Formula & System & Functional & Remark & Result \\
\hline
unsupported (001) nanosheet comprising 2 cationic layers of orthorhombic Pca21-ZrO2 & polar c axis, coverage of 2 H2O per 27 Å² on each face & HSE06 on r²SCAN+rVV10 geometries & not checked against measurements; it may have no barrier to the lower form; sensitive to the arrangement of H; only metastable; the k-mesh can miss a band edge & ionization potential (IP) on the positive-polarization side 6.29 eV; ionization energy (IE) at the face with negative polarization charge 6.61 eV; electron affinity (EA) on the face with positive polarisation charge 0.73 eV; electron affinity of the negative polar surface 1.05 eV; calculated energy gap (counting any surface states) 5.6 eV \\
unsupported (111) nanosheet comprising 3 cationic layers of orthorhombic Pca21-HfO2 & bulk P along [001], 4 surface oxygen per face per 45 Å² cell replaced, each by 2 fluorine atoms & HSE06 on r²SCAN+rVV10 geometries & this method missed its lab check; it may have no barrier to the lower form; only metastable; the k-mesh can miss a band edge & depth of the bulk valence band maximum below the vacuum level of the positive polar face 10.24 eV; ionization energy from the bulk VBM at the negative polar surface 10.94 eV \\
a free-standing (110) film of 8 cation layers cut from monoclinic (P21/c) Hf0.5Zr0.5O2 & Hf and Zr in alternate planes, with 1 × (O added as a peroxide) on each face per 38 Å² cell & one-shot HSE06 on r²SCAN+rVV10 orbitals and geometries & not checked against measurements; the k-mesh can miss a band edge & ionisation potential referenced to the higher of the two faces' vacuum levels 7.18 eV; ionisation potential referenced to the lower of the two faces' vacuum levels 7.09 eV; depth of the conduction band minimum below the higher of the two surface vacuum levels 2.06 eV; lower-vacuum-level-side electron affinity 1.97 eV; calculated energy gap (counting any surface states) 5.1 eV \\
a free-standing (110) film of 10 cation layers cut from rock salt (Fm-3m) GaN & 2×2 cell, with 3 H2O taken up on each face per 50 Å² cell & one-shot HSE06 on r²SCAN+rVV10 orbitals and geometries & not checked against measurements; the film's outer layers changed phase; sensitive to the arrangement of H; the k-mesh can miss a band edge & E_vac − E_VBM averaged over both surfaces 4.39 eV; electron affinity E_vac − EC (avg. of both sides) 1.67 eV; calculated energy gap (counting any surface states) 2.7 eV \\
unsupported (10-10) film of hexagonal (P-3m1) La2O3, 4 cation layers thick & indexed with a = 3.9 Å, b = 3.9 Å, c = 6.1 Å, (2×1) slab, each surface with 2 adsorbed HF per 48 Å² & one-shot HSE06 on r²SCAN+rVV10 orbitals and geometries & this method missed its lab check; sensitive to the arrangement of H; the k-mesh can miss a band edge & IP (bulk VBM, average of both sides) 6.71 eV \\
freestanding (001)-oriented monoclinic ZrO2 (P21/c) thin film with a thickness of 6 cation layers & 2×1 cell, bare, 1 Ta on Zr sites and 1 N on O sites per 54 Å² cell, dopants in the second cation layer & r²SCAN+rVV10 & not checked against measurements; the k-mesh can miss a band edge & ionization potential (IP) at the face nearest the dopants 8.01 eV; ionization potential on the side away from the dopants 7.75 eV; electron affinity of the surface near the dopants 4.05 eV; surface electron affinity on the side of the slab furthest from the dopant atoms 3.79 eV; calculated energy gap (counting any surface states) 4.0 eV \\
freestanding Ga2O3 membrane with (100) faces and 6 cation layers, taken from the β polymorph (C2/m) & clean 2×1 slab cell, 1 Sc replacing Ga per 35 Å² cell, dopants one cation layer below the surface, indices w.r.t. the 12.2 × 3.0 × 5.8 Å cell & r²SCAN+rVV10 & not checked against measurements; the k-mesh can miss a band edge & ionization potential (IP) at the face nearest the dopants 7.18 eV; ionization potential on the side away from the dopants 7.35 eV; electron affinity of the surface near the dopants 4.26 eV; surface electron affinity on the side of the slab furthest from the dopant atoms 4.43 eV; calculated energy gap (counting any surface states) 2.9 eV \\
(-201) slab in vacuum with 6 cation layers cleaved from bulk θ-Al2O3 (space group C2/m) & indexed with a = 11.8 Å, b = 2.9 Å, c = 5.6 Å, (2×1) slab, each surface with 2 adsorbed H2O per 41 Å² & r²SCAN+rVV10 & not checked against measurements; sensitive to the arrangement of H; the k-mesh can miss a band edge & E_vac − E_VBM averaged over both surfaces 7.39 eV; electron affinity E_vac − EC (avg. of both sides) 2.54 eV; calculated energy gap (counting any surface states) 4.9 eV \\
freestanding (111)-oriented monoclinic HfO2 (P21/c) thin film with a thickness of 6 cation layers & clean surfaces, 2 La substituting for Hf and 1 O vacancy per 49 Å² cell, dopants in the surface cation layer & r²SCAN+rVV10 & not checked against measurements; the k-mesh can miss a band edge & ionization potential (IP) at the face nearest the dopants 6.37 eV; ionization potential on the side away from the dopants 7.00 eV; electron affinity of the surface near the dopants 2.02 eV; surface electron affinity on the side of the slab furthest from the dopant atoms 2.64 eV; calculated energy gap (counting any surface states) 4.4 eV \\
a free-standing (-111) film of 6 cation layers cut from monoclinic (P21/c) Hf0.5Zr0.5O2 & Hf and Zr in alternate planes, 2×1 cell, bare, doped with 2 La for Hf and 1 O vacancy per 88 Å² cell, dopants in the second cation layer & one-shot HSE06 on r²SCAN+rVV10 orbitals and geometries & not checked against measurements; the k-mesh can miss a band edge & ionization potential (IP) at the face nearest the dopants 7.40 eV; ionization potential on the side away from the dopants 7.57 eV; electron affinity of the surface near the dopants 2.64 eV; surface electron affinity on the side of the slab furthest from the dopant atoms 2.81 eV; calculated energy gap (counting any surface states) 4.8 eV \\
6-cation-layer free-standing (10-10) slab of hexagonal wurtzite GaN (P63mc) & 2x1 cell, bare film, Y-doped at 1 Ga sites, cell area 33 Å², dopants at the surface cation sites & one-shot HSE06 on r²SCAN+rVV10 orbitals and geometries & not checked against measurements; the k-mesh can miss a band edge & ionization potential (IP) at the face nearest the dopants 4.22 eV; ionization potential on the side away from the dopants 6.51 eV; electron affinity of the surface near the dopants 1.65 eV; surface electron affinity on the side of the slab furthest from the dopant atoms 3.94 eV; calculated energy gap (counting any surface states) 2.6 eV \\
freestanding HfO2 membrane with (101) faces and 6 cation layers, derived from the tetragonal P42/nmc polymorph & indexed on a 3.6 × 3.6 × 5.2 Å cell, with 2 H2O taken up on each face, doped with 2 Al for Hf and 1 O vacancy per 45 Å² cell, dopants in the second cation layer at the face with the lower vacuum level before doping & one-shot HSE06 on r²SCAN+rVV10 orbitals and geometries & not checked against measurements; includes the doped film's leaving its phase; sensitive to the arrangement of H; the k-mesh can miss a band edge & ionization energy of the face with the higher pre-doping vacuum level 7.72 eV; IE on the side of the slab with the lower vacuum level before doping 5.07 eV; electron affinity of the surface that had the higher vacuum level before doping 3.75 eV; EA of the face with the lower vacuum level before doping 1.10 eV; calculated energy gap (counting any surface states) 4.0 eV \\
a free-standing (001) film of 6 cation layers cut from polar orthorhombic (Pca21) Hf0.5Zr0.5O2 & polar axis c, Hf and Zr in alternate planes, 1×2 cell, with 2 × (OH⁻ added on the positive face and H⁺ added on the negative face), doped with 1 Be for Hf and 1 O vacancy per 53 Å² cell, dopants in the outermost cation layer at the polarization's positive face & one-shot HSE06 on r²SCAN+rVV10 orbitals and geometries & not checked against measurements; includes a lasting rearrangement of the host; sensitive to the arrangement of H; the k-mesh can miss a band edge & ionization potential (IP) on the positive-polarization side 7.59 eV; ionization energy (IE) at the face with negative polarization charge 6.45 eV; electron affinity (EA) on the face with positive polarisation charge 2.45 eV; electron affinity of the negative polar surface 1.32 eV; calculated energy gap (counting any surface states) 5.1 eV \\
unsupported 10-cation-layer slab model of the rutile (P42/mnm) TiO2 (001) surface & (2×2) cell, peroxide-type oxygen coverage of 3 added O per 84 Å² on each side & r²SCAN+rVV10 & not checked against measurements; the k-mesh can miss a band edge & E_vac − E_VBM averaged over both surfaces 6.87 eV; electron affinity E_vac − EC (avg. of both sides) 4.71 eV; calculated energy gap (counting any surface states) 2.1 eV \\
unsupported (010) nanosheet comprising 6 cationic layers of orthorhombic Pca21-ZrO2 & polar axis c, 2×1 cell, bare surfaces, 1 Ti substituting for Zr per 54 Å² cell, dopants in the second cation layer & one-shot HSE06 on r²SCAN+rVV10 orbitals and geometries & not checked against measurements; the k-mesh can miss a band edge & ionization potential (IP) at the face nearest the dopants 8.57 eV; ionization potential on the side away from the dopants 8.76 eV; electron affinity of the surface near the dopants 3.52 eV; surface electron affinity on the side of the slab furthest from the dopant atoms 3.70 eV; calculated energy gap (counting any surface states) 5.1 eV \\
a free-standing (100) film of 6 cation layers cut from cubic (fluorite, Fm-3m) CeO2 & with 1 HCl taken up on each face per 29 Å² cell & one-shot HSE06 on r²SCAN+rVV10 orbitals and geometries & not checked against measurements; sensitive to the arrangement of H; the k-mesh can miss a band edge & E_vac − E_VBM averaged over both surfaces 8.40 eV \\